{"formula": "elementary step cyclo[C(CH2CH3)(SiH2)CHCHCHCH]* → C5H4Et* + SiH2* on the CoSi2(110) surface terminated by both cobalt and silicon", "xc": "harmonic transition-state theory on RPBE//rev-vdW-DF2", "log10 of the forward rate constant in s⁻¹ (200 °C)": 8.4, "log10 of the forward rate constant in s⁻¹ (300 °C)": 9.5, "log10 of the forward rate constant in s⁻¹ (400 °C)": 10.2, "log10 of the backward rate constant in s⁻¹ (300 °C, per site at unit coverages)": 7.0}
{"formula": "C-N bond scission in adsorbed CN to give C* + N* on Al/Ru-terminated RuAl(110)", "xc": "harmonic transition-state theory on optB88-vdW//rev-vdW-DF2", "remark": "the same calculation in rev-vdW-DF2 missed its lab check on barriers; the surface itself rearranges", "log10 of the forward rate constant in s⁻¹ (200 °C)": -2.8, "log10 of the forward rate constant in s⁻¹ (300 °C)": -0.2, "log10 of the forward rate constant in s⁻¹ (400 °C)": 1.7, "log10 of the backward rate constant in s⁻¹ (300 °C, per site at unit coverages)": -4.8}
{"formula": "the reaction Rh(cyclo[CH2CHCHCHCHCH])* → Rh* + cyclo[CH2CHCHCHCHCH]* on Rh(100)", "xc": "harmonic transition-state theory on optB88-vdW//rev-vdW-DF2", "remark": "the same calculation in rev-vdW-DF2 missed its lab check on barriers; a bond is so stretched that an adsorbate may be little more than its pieces", "log10 of the forward rate constant in s⁻¹ (200 °C)": 9.7, "log10 of the forward rate constant in s⁻¹ (300 °C)": 10.2, "log10 of the forward rate constant in s⁻¹ (400 °C)": 10.6}
{"formula": "reaction Ni(iPr-dad)2* → Ni(CH3CH(CH2)NCHCHNCH(CH3)CH3)(iPr-dad)* + H* on Al-terminated NiAl(100)", "case": "iPr-dad: 1,4-diisopropyl-1,4-diazabutadiene", "xc": "harmonic transition-state theory on r2SCAN+rVV10//rev-vdW-DF2", "remark": "the same calculation in rev-vdW-DF2 missed its lab check on barriers", "log10 of the forward rate constant in s⁻¹ (200 °C)": 1.3, "log10 of the forward rate constant in s⁻¹ (300 °C)": 3.3, "log10 of the forward rate constant in s⁻¹ (400 °C)": 4.8, "log10 of the backward rate constant in s⁻¹ (300 °C, per site at unit coverages)": -29.8, "log10 of the reaction probability per collision from the gas (300 °C)": 0.0}
{"formula": "*CH3CHCH → *CH2CHCH + *H on Mo5Si3(110) (Si-terminated)", "xc": "harmonic transition-state theory on optB88-vdW//rev-vdW-DF2", "remark": "the same calculation in rev-vdW-DF2 missed its lab check on barriers; a much lower path may exist", "log10 of the forward rate constant in s⁻¹ (200 °C)": 0.1, "log10 of the forward rate constant in s⁻¹ (300 °C)": 2.2, "log10 of the forward rate constant in s⁻¹ (400 °C)": 3.7, "log10 of the backward rate constant in s⁻¹ (300 °C, per site at unit coverages)": 2.2}
{"formula": "formation of Al(CH3)2* and Cl* from Al(CH3)2Cl* on the Al/Sc-terminated Al3Sc(111) slab with Al preadsorbed at an areal density of 16.4 nm⁻²", "case": "1.16 nm² surface supercell", "xc": "harmonic transition-state theory on optB88-vdW//rev-vdW-DF2", "remark": "the same calculation in rev-vdW-DF2 missed its lab check on clean surfaces' barriers; the surface itself rearranges; an adsorbed state may be short-lived; may be too fast, as any rise to the separated fragments isn't counted", "log10 of the forward rate constant in s⁻¹ (200 °C)": 9.1, "log10 of the forward rate constant in s⁻¹ (300 °C)": 9.8, "log10 of the forward rate constant in s⁻¹ (400 °C)": 10.3}
{"formula": "hydrogen loss from adsorbed CH3CH(CH3)NCCH3 (CH3CH(CH3)NCCH3* → CH3CH(CH3)NCCH2* + H*) on the Ni/Si-terminated NiSi(010) slab with bulk axes b < a < c", "xc": "harmonic transition-state theory on optB88-vdW//rev-vdW-DF2", "remark": "the same calculation in rev-vdW-DF2 missed its lab check on barriers", "log10 of the forward rate constant in s⁻¹ (200 °C)": 3.1, "log10 of the forward rate constant in s⁻¹ (300 °C)": 4.7, "log10 of the forward rate constant in s⁻¹ (400 °C)": 5.9, "log10 of the backward rate constant in s⁻¹ (300 °C, per site at unit coverages)": 4.8}
{"formula": "BH3* → BH2* + H* on Ir(211) precovered with 14.6 F/nm²", "case": "1.09 nm² surface supercell", "xc": "harmonic transition-state theory on r2SCAN+rVV10//rev-vdW-DF2", "remark": "the same calculation in rev-vdW-DF2 missed its lab check on clean surfaces' barriers; the layer rearranges into a higher form than its reference, and a lower one may exist; the layer has a lower arrangement that the search missed; the barrier may be far too high, as the path may not begin at the reactant's lowest pose; the saddle has no imaginary mode on a rigid slab; the saddle is mainly another motion than the bond's breaking", "log10 of the forward rate constant in s⁻¹ (200 °C)": 9.4, "log10 of the forward rate constant in s⁻¹ (300 °C)": 10.1, "log10 of the forward rate constant in s⁻¹ (400 °C)": 10.5}
{"formula": "surface reaction Si3H8* → SiH3SiH2SiH2* + H* on silicon-terminated TaSi2(10-12) precovered with 7.9 CH3O/nm²", "case": "1.53 nm² surface supercell", "xc": "harmonic transition-state theory on r2SCAN+rVV10//rev-vdW-DF2", "remark": "the same calculation in rev-vdW-DF2 missed its lab check on clean surfaces' barriers; the surface itself rearranges; the layer rearranges into a lower form than its reference; an adsorbed state may be short-lived; it may split as it lands; the layer has a lower arrangement that the search missed; counts from the reactant's rearranged layer; the top may be too high, as its layer is in a higher form than the reactant's; the search may have missed a lower arrangement of the layer; may include a further rebuilding of the surface; getting through the layer probably has a higher barrier", "log10 of the forward rate constant in s⁻¹ (200 °C)": 0.7, "log10 of the forward rate constant in s⁻¹ (300 °C)": 2.4, "log10 of the forward rate constant in s⁻¹ (400 °C)": 3.6}
{"formula": "hydrogen loss from adsorbed C2H6 (C2H6* → C2H5* + H*) on the Si/Ti-terminated C54-TiSi2(131) slab with bulk axes a < b < c", "xc": "harmonic transition-state theory on RPBE//rev-vdW-DF2", "remark": "the barrier may be too low, as DFT didn't follow the whole path", "log10 of the forward rate constant in s⁻¹ (200 °C)": 1.5, "log10 of the forward rate constant in s⁻¹ (300 °C)": 3.2, "log10 of the forward rate constant in s⁻¹ (400 °C)": 4.5, "log10 of the backward rate constant in s⁻¹ (300 °C, per site at unit coverages)": 8.4, "log10 of the reaction probability per collision from the gas (300 °C)": -11.6}
{"formula": "the reaction Hf(CpH)(NH2)Cl2* → Hf(CpH)(NH2)Cl* + Cl* on Hf/N-terminated HfN(100)", "xc": "harmonic transition-state theory on r2SCAN+rVV10//rev-vdW-DF2", "remark": "the same calculation in rev-vdW-DF2 missed its lab check on barriers", "log10 of the forward rate constant in s⁻¹ (200 °C)": 9.9, "log10 of the forward rate constant in s⁻¹ (300 °C)": 10.5, "log10 of the forward rate constant in s⁻¹ (400 °C)": 10.8, "log10 of the backward rate constant in s⁻¹ (300 °C, per site at unit coverages)": 8.9}
{"formula": "reaction MoCp(CO)2(NO)* + O* → Mo(cyclo[CCHCHCHCH])(CO)2(NO)* + OH* on Mo(110) precovered with 4.6 O per nm²", "case": "1.75 nm² surface supercell", "xc": "harmonic transition-state theory on r2SCAN+rVV10//rev-vdW-DF2", "remark": "the same calculation in rev-vdW-DF2 missed its lab check on clean surfaces' barriers; the barrier may be too high, as the path starts above the reactants' lowest state; may be too fast, as any rise to the separated fragments isn't counted", "log10 of the forward rate constant in s⁻¹ (200 °C, per site at unit coverages)": -18.0, "log10 of the forward rate constant in s⁻¹ (300 °C, per site at unit coverages)": -12.5, "log10 of the forward rate constant in s⁻¹ (400 °C, per site at unit coverages)": -8.6}